- hexagonal Sr<sub>2</sub>Zn<sub>3</sub>Al [P-6m2, #187]: PET-OMAD-S (machine-learned potential) bulk modulus B<sub>0</sub> 36 GPa
- orthorhombic Cr<sub>5</sub>Co [Cmmm, #65]: MEAM (force field) bulk modulus B<sub>0</sub> 188 GPa
- tetragonal Zn<sub>3</sub>NbAu<sub>4</sub> [P4/mmm, #123]: PBEsol bulk modulus B<sub>0</sub> 156 GPa
- monoclinic PNO [Cc, #9]: AM05 bulk modulus B<sub>0</sub> 54 GPa [lab value: PNO (cristobalite-type, I-42d): bulk modulus 80 GPa (298 K, rough Birch-Murnaghan fit to all P-V data, including above the 12-20 GPa transition, synchrotron X-ray diffraction compression)]
- Cs2MgSi [Cmcm]: r²SCAN bulk modulus B<sub>0</sub> 13 GPa
- monoclinic K<sub>2</sub>AgAuSe<sub>2</sub> [C2/m, #12], cell parameters taken from K<sub>2</sub>AgAuS<sub>2</sub>: PBEsol bulk modulus B<sub>0</sub> 28 GPa
- tetragonal Gd<sub>4</sub>BiSbN<sub>4</sub> [P4/mmm, #123]: PBEsol bulk modulus B<sub>0</sub> 45 GPa
- rhombohedral Sr<sub>4</sub>N<sub>2</sub>FCl [R-3m, #166]: PET-MAD-S 1.6 (machine-learned potential) bulk modulus B<sub>0</sub> 51 GPa